Computed values

According to r²SCAN, Y3VB7 [Cmcm] has an Y 4d electron count per atom (filled states) of 2.0, a DOS-weighted average of E − E_F over occupied Y 4d states of -2.80 eV, a V 3d electron count per atom (filled states) of 3.7, a DOS-weighted average of E − E_F over occupied V 3d states of -1.97 eV, a B 2p electron count per atom (filled states) of 2.5 and a DOS-weighted average of E − E_F over occupied B 2p states of -3.39 eV.

According to r²SCAN, CaPd5In7 [Imm2] has an Im ε_inter at ħω = 0.5 eV of 100, an Im ε_inter at ħω = 0.75 eV of 76, an Im ε_inter at ħω = 1 eV of 51, an Im ε_inter at ħω = 1.25 eV of 31, an Im ε_inter at ħω = 1.5 eV of 24 and an Im ε_inter at ħω = 2 eV of 14.

At the r²SCAN level, Zr2Ti [Cmcm] shows a magnetic moment per atom of 0.0 Bohr magnetons per atom.

According to r²SCAN, SrRh6P4 [P-6m2] has a L* value of 76, a CIELAB a* (+ red, − green) of 1, a yellowness (b*) of -3 and a CIELAB chroma of 3.

At the HSE level, Cs2PbCl4 [I4/mmm] shows a calculated min. direct gap of 3.29 eV, a calculated band gap with SOC of 2.36 eV and a calculated minimum vertical band gap in the presence of SOC of 2.36 eV.

According to r²SCAN, ScPd5Ga [P4/mmm] has a mean atomic volume of 16 Å³/atom.

According to r²SCAN, Ta8CN7 [Fm-3m] has a calculated E_gap of 0.0 eV.

At the r²SCAN level, Sc5SiS4 [I4/m] shows a wavelength of the dip in reflectivity of 710 nm and a R_min at the reflectivity dip of 20 %.

According to r²SCAN, Eu2(CN2)Cl2 [C2/m] has a calculated slope of the minimum direct gap vs. ln(V/V_0) of 2.05 eV, a slope of ln(magnetic moment) vs. ln(volume) of 0.00 and a K of 46.4 GPa.

At the r²SCAN level, Sc3Ir2In4 [P-6] shows a DOS at E_F with SOC of 0.40 per eV per atom.

At the r²SCAN level, Ni2Pt9In [P4/mmm] shows a Ni 3d electron count per atom (filled states) of 8.7, a DOS-weighted average of E − E_F over occupied Ni 3d states of -1.93 eV, a Pt 5d electron count per atom (filled states) of 9.0, a DOS-weighted average of E − E_F over occupied Pt 5d states of -3.48 eV, an In 5s electron count per atom (filled states) of 1.1 and a DOS-weighted average of E − E_F over occupied In 5s states of -6.92 eV.

At the r²SCAN level, the 99Ru Mössbauer spectrum of Li3RuO4 [P2/c] shows a Ru Mössbauer shift δ (w.r.t. Ru metal) of 0.06 mm/s, an electric quadrupole interaction parameter eQV_zz for ruthenium of 0.10 mm/s, a ruthenium electric field gradient (V_zz) of 1.35 ×10²¹ V/m² and an EFG asymmetry parameter η at the Ru site of 0.45.